We ran r²SCAN on hexagonal PrCo4B (#191) and found that its (ρλ)_max (worst transport axis) is 20.3 ×10⁻¹⁶ Ω m² and its spin polarization of the current is 36 %.
We ran r²SCAN on Mn<sub>2</sub>VSe<sub>4</sub> (C2/m, No. 12) and found that its (ρλ)_max (worst transport axis) is 46.5 ×10⁻¹⁶ Ω m² and its spin polarization of the current is 100 %.
We ran r²SCAN on LaPdCu4 (P-6m2) and found that its (ρλ)_max (worst transport axis) is 20.6 ×10⁻¹⁶ Ω m².
We ran r²SCAN on Sc<sub>4</sub>NiSi<sub>8</sub> (Pmm2, No. 25) and found that its (ρλ)_max (worst transport axis) is 74.9 ×10⁻¹⁶ Ω m².
We ran r²SCAN on Sc<sub>2</sub>Rh<sub>2</sub>Au (P4/mbm, No. 127) and found that its (ρλ)_max (worst transport axis) is 28.9 ×10⁻¹⁶ Ω m².
We ran r²SCAN on Sc5Mg2Rh2Ga (P4/mbm) and found that its (ρλ)_max (worst transport axis) is 21.6 ×10⁻¹⁶ Ω m².
We ran r²SCAN on YGe<sub>2</sub> (Cmmm, No. 65) and found that its (ρλ)_max (worst transport axis) is 34.8 ×10⁻¹⁶ Ω m².
We ran r²SCAN on Mg<sub>5</sub>Ag<sub>2</sub>In<sub>4</sub> (Pbam, No. 55) and found that its (ρλ)_max (worst transport axis) is 18.0 ×10⁻¹⁶ Ω m².
We ran r²SCAN on SrCu9Ge4 (I4/mcm) and found that its (ρλ)_max (worst transport axis) is 35.6 ×10⁻¹⁶ Ω m².
When Ti5C4O (R-3m) is calculated with r²SCAN, the (ρλ)_max (worst transport axis) is 16.0 ×10⁻¹⁶ Ω m².
We ran r²SCAN on Ni<sub>3</sub>Pt<sub>4</sub>Si (I4/mmm, No. 139) and found that its (ρλ)_max (worst transport axis) is 12.5 ×10⁻¹⁶ Ω m² and its spin polarization of the current is 54 %.
We ran r²SCAN on Sc3PtC (Imma) and found that its (ρλ)_max (worst transport axis) is 47.2 ×10⁻¹⁶ Ω m².
When Ho<sub>6</sub>Ni<sub>2</sub>Ga (Immm, No. 71) is calculated with r²SCAN, the (ρλ)_max (worst transport axis) is 40.2 ×10⁻¹⁶ Ω m².
When Co2Ni2Pt7 (P-1) is calculated with r²SCAN, the (ρλ)_max (worst transport axis) is 13.2 ×10⁻¹⁶ Ω m² and the spin polarization of the current is 36 %.
When Zr<sub>4</sub>IrPd<sub>3</sub> (Pm, No. 6) is calculated with r²SCAN, the (ρλ)_max (worst transport axis) is 22.8 ×10⁻¹⁶ Ω m².
When HfNbN (P4/nmm, No. 129) is calculated with r²SCAN, the (ρλ)_max (worst transport axis) is 12.8 ×10⁻¹⁶ Ω m².
When Hf<sub>5</sub>Si<sub>3</sub> (P6<sub>3</sub>/mcm, No. 193) is calculated with r²SCAN, the (ρλ)_max (worst transport axis) is 30.0 ×10⁻¹⁶ Ω m².
When Zr<sub>5</sub>Nb<sub>2</sub> (I4/mmm, No. 139) is calculated with r²SCAN, the (ρλ)_max (worst transport axis) is 17.6 ×10⁻¹⁶ Ω m².
We ran r²SCAN on CaYPt<sub>2</sub>In<sub>4</sub> (Amm2, No. 38) and found that its (ρλ)_max (worst transport axis) is 19.4 ×10⁻¹⁶ Ω m².
When K2TlCu2Cl6 (C2/m) is calculated with r2SCAN+U+rVV10, the (ρλ)_max (worst transport axis) is 679 ×10⁻¹⁶ Ω m² and the spin polarization of the current is -100 %.
When Y3Co2Cu (P4/mmm) is calculated with r²SCAN, the (ρλ)_max (worst transport axis) is 40.9 ×10⁻¹⁶ Ω m².
We ran r²SCAN on ZrPt<sub>6</sub>Zn<sub>5</sub> (Cmmm, No. 65) and found that its (ρλ)_max (worst transport axis) is 38.5 ×10⁻¹⁶ Ω m².
When PdAuZn<sub>6</sub> (C2/m, No. 12) is calculated with r²SCAN, the (ρλ)_max (worst transport axis) is 12.9 ×10⁻¹⁶ Ω m².
When NbNi<sub>6</sub>Sb (Pmm2, No. 25) is calculated with r²SCAN, the (ρλ)_max (worst transport axis) is 15.1 ×10⁻¹⁶ Ω m².